VCoAs (space group Pnma) was studied in DFT (r2SCAN), where its share of the positive part of the expansion at 300 K that modes with a negative Grüneisen parameter cancel, by r2SCAN equals 0.00 % and its mean linear thermal expansion at 300 K in the full quasi-harmonic approximation by r2SCAN equals 10.3 10⁻⁶/K.